[r2SCAN] Cd5MgTe6 (C2/m): mean distance between the magnesium site and the 2 closest atoms = 2.998 angstrom